Calculated properties

Q: What does r²SCAN give for MnIrCoPb (space group F$\bar{4}$3m, #216) (in the unit cell of MnIrCoGe)?
A: The mean nearest-neighbour distance is 2.565 angstrom and the average nearest-neighbor distance at the 8-coordinate Pb site is 2.565 angstrom.

Task: estimate the HSE06 result for Mg$_{5}$SnS$_{4}$Te$_{2}$ (space group P3m1, #156) (in the unit cell of Mg$_{5}$ZnS$_{4}$Te$_{2}$).
Answer: mean nearest-neighbour distance 2.490 angstrom and average nearest-neighbor distance at the 4-coordinate Sn site 2.733 angstrom

Task: estimate the r²SCAN result for TiNb$_{2}$WCo$_{2}$ (space group I4mm, #107) (+3% (001) biaxial strain, out-of-plane dimension fixed).
Answer: mean nearest-neighbour distance 2.708 angstrom, d$_{min}$(Ti–first shell) 2.665 angstrom and maximum distance from Ti to its first-shell neighbors 3.233 angstrom

Task: estimate the PBEsol result for NaAlTe$_{2}$ (space group I$\bar{4}$2d, #122) (in the unit cell of AgAlTe$_{2}$).
Answer: mean nearest-neighbour distance 2.626 angstrom and average nearest-neighbor distance at the 4-coordinate Na site 2.836 angstrom

Task: estimate the r²SCAN result for FeCuC5N6O (space group I4mm) (+1.6% biaxial strain in the (110) plane, other dimensions held).
Answer: mean nearest-neighbour distance 1.251 angstrom, d$_{min}$(Fe–first shell) 1.651 angstrom and maximum distance from Fe to its first-shell neighbors 1.651 angstrom

Task: estimate the PBEsol result for Hf$_{4}$Ta$_{4}$Ti$_{7}$Mn (space group P$\bar{4}$3m, #215) (in the unit cell of Hf$_{4}$Ta$_{4}$MnRu$_{7}$).
Answer: mean nearest-neighbour distance 2.684 angstrom and average nearest-neighbor distance at the 8-coordinate Ti site 2.752 angstrom

Q: What does PBEsol give for Mn$_{2}$Ni$_{2}$Au (space group P4/mbm, #127) (in the unit cell of Ti$_{2}$Ni$_{2}$Au)?
A: The mean nearest-neighbour distance is 2.507 angstrom and the average nearest-neighbor distance at the 6-coordinate Mn site is 2.492 angstrom.

Q: What does r²SCAN give for SrSiOSe$_{2}$ (space group P2$_{1}$2$_{1}$2$_{1}$, #19) (in the unit cell of SrGeOSe$_{2}$)?
A: The mean nearest-neighbour distance is 2.090 angstrom and the average nearest-neighbor distance at the 2-coordinate Si site is 1.662 angstrom.

Q: What does PBEsol give for CaCu$_{4}$In$_{2}$Sn (space group R$\bar{3}$m, #166) (in the unit cell of CaPd$_{4}$In$_{2}$Sn)?
A: The mean nearest-neighbour distance is 2.753 angstrom and the avg. 1NN shell distance (Cu site) is 2.962 angstrom.

Task: estimate the r²SCAN result for Sr$_{3}$HfTiO$_{7}$ (space group I4mm, #107) (+2.25% (110) biaxial strain, out-of-plane dimension fixed).
Answer: mean nearest-neighbour distance 2.169 angstrom, d$_{min}$(Ti–first shell) 1.937 angstrom and maximum distance from Ti to its first-shell neighbors 2.032 angstrom

Q: What does HSE06 give for SbInO$_{3}$ (space group Pnma, #62) (sheared by +3.6% between the [010] and [001] axes)?
A: The mean nearest-neighbour distance is 2.052 angstrom, the d$_{min}$(Sb–first shell) is 2.004 angstrom and the maximum distance from Sb to its first-shell neighbors is 2.051 angstrom.

Q: What does r²SCAN give for Ba$_{2}$TiSnS$_{6}$ (space group P4mm, #99) (-2.4% (001) biaxial strain, out-of-plane dimension fixed)?
A: The mean nearest-neighbour distance is 2.500 angstrom, the d$_{min}$(Ti–first shell) is 2.200 angstrom and the maximum distance from Ti to its first-shell neighbors is 2.382 angstrom.

Q: What does r²SCAN give for W$_{3}$Pb (space group Pm$\bar{3}$n, #223) (+1.5% (111) biaxial strain, out-of-plane dimension fixed)?
A: The mean nearest-neighbour distance is 2.690 angstrom, the d$_{min}$(Pb–first shell) is 2.917 angstrom and the maximum distance from Pb to its first-shell neighbors is 2.928 angstrom.

Q: What does PBEsol give for Rb$_{2}$VCl$_{2}$Br$_{4}$ (space group I4/mmm, #139) (spin spiral with a rotation angle of 120°)?
A: The mean nearest-neighbour distance is 2.656 angstrom.

Q: What does r²SCAN give for AlB2-type zirconium diboride (space group P6/mmm, #191) (under uniaxial strain of -3% in the [1$\bar{1}$00] direction, other dimensions fixed)?
A: The mean nearest-neighbour distance is 2.018 angstrom, the d$_{min}$(B–first shell) is 1.771 angstrom and the maximum distance from B to its first-shell neighbors is 1.816 angstrom.

Task: estimate the PBEsol result for ScGaO$_{3}$ (space group R$\bar{3}$, #148) (in the unit cell of ScAlO$_{3}$).
Answer: mean nearest-neighbour distance 1.930 angstrom and average nearest-neighbor distance at the 6-coordinate Ga site 1.921 angstrom